{"formula": "(2×1)-reconstructed Si(001) with all other surface sites left bare", "case": "band of the Si-Br stretch of Br bonded to Si (mixed with the motion of the slab's own bonds; one mode per cell) at the reacting site before the step Br* + H* → HBr(g) (at the two atoms of one dimer (Si-Br and Si-H)), simulation cell of 2.4 nm²", "xc": "PBEsol", "average length of the bonds undergoing the stretching vibration [angstrom]": 2.251}
{"formula": "Si3N4 on (001) silicon", "case": "interstitial H (charge -1; 1.0 Å into the Si from the interface; nearest its centre are H at 0.0 Å, Si at 1.5 Å and N at 2.2 Å) in a stack", "xc": "PBEsol on HSE06 geometries", "remark": "atoms' shifts narrowly missed their lab check; one small model of the interface", "defect-induced initial-state Si 2p core-level shift for one atom 2.9 Å from the defect center [eV]": -0.26, "defect-induced initial-state Si 2p core-level shift for one atom 3.0 Å from the defect center [eV]": -0.04, "initial-state Si 2p core-level shift (CLS) in binding energy due to the defect for a single atom at 3.1 Å from its centre (lower in value of 2 inequivalent sites there) [eV]": -0.21, "defect-induced chemical shift of the silicon 2p binding energy (initial state, one atom, higher-valued of 2 environments at 3.1 Å from the defect centre) [eV]": 0.05, "defect-induced initial-state Si 2p core-level shift for one atom 3.2 Å from the defect center [eV]": -0.18, "defect-induced initial-state Si 2p core-level shift for one atom 3.3 Å from the defect center [eV]": -0.23}
{"formula": "gaseous VCp(OH)", "case": "name: (cyclopentadienyl)(hydroxo)vanadium", "xc": "PBE0-D3(BJ)//ωB97X-D3(BJ)", "remark": "not checked against measurements; the ion is at best metastable", "adiabatic electron affinity (EA_a) [eV]": -0.18, "vertical detachment energy of the anion [eV]": 0.39}
{"formula": "aluminium nitride", "case": "Zr atom occupying an Al lattice site, charge -1, spin 1, about C3v symmetry, nucleus: Zr with 5 N at 2.14 to 2.66 Å, part of the defect and with the most spin", "xc": "PBEsol on HSE06 geometries", "net spin within the atom's Voronoi cell [electrons]": 0.956}